Computed values

Formula & Symmetry & System & Method & Modulus of elasticity in shear [GPa] & Young's modulus [GPa] \\
\hline
LiGa & #194 & - & DFT-r2SCAN & 39 & 89 \\
RbNaCrO4 & P63 & - & r2SCAN+rVV10 & 10 & 28 \\
MgAlSi & Pnma & - & DFT-r2SCAN & 36 & 94 \\
Rb2GeAs2 & #72 & - & r2SCAN+rVV10 & 9 & 23 \\
TiCrB & #189 & non-spin-polarized & DFT-r2SCAN & 106 & 277 \\
Zr2Ni2Sn & #136 & - & DFT-r2SCAN & 69 & 179 \\
LiBeN & #62 & - & DFT-PBE & 123 & 288 \\
Lu3YMg2Cd2 & P-4m2 & - & DFT-r2SCAN & 31 & 80 \\
LuSbO4 & #13 & - & DFT-r2SCAN & 70 & 179 \\
BaCu2Te2 & #62 & - & DFT-r2SCAN & 22 & 59 \\
LaIr3B2 & #191 & - & DFT-r2SCAN & 115 & 299 \\
Mo3Hg & #223 & - & DFT-r2SCAN & 59 & 164 \\